GGA-PBE gives ordered AlP0.5Sb0.5 (P3m1, no. 156) a Debye temperature (elastic) of 359.5 K. PW91 predicts that PbBi2ZrO6 (R3, no. 146) (remark: doubtful: it includes the strain energy of another functional's geometry) has a formation energy of -1.79 eV atom⁻¹. GGA-PBE predicts that Ni6AlGe (P4/mmm, no. 123) has a total magnetic moment per atom of 0.11 μ_B/atom. MACE-MPA-0 (machine-learned potential) predicts that a free-standing 2D crystal of ordered W0.75Mo0.25S2 (in-plane uniaxial ε = +2%, ⊥ shortest lattice translation, other dimensions kept constant) has a strain-induced change in total energy of 5.084 meV atom⁻¹ and a σ2D (uniaxial, tensile positive) of 2.704 N/m.